crystal; symmetry; case; method; remark; surface formation energy [J m⁻²]
CdZnTe2; P3m1; (11-20) surface, 6.8 Å film; PBE+D3(BJ); doubtful: it includes the strain energy of another functional's geometry; 0.36
(100) tetragonal Ga2LiNaTe4 surface; No. 82; 16.9 Å thick; r2SCAN meta-GGA; doubtful: it includes the strain energy of another functional's geometry; 0.37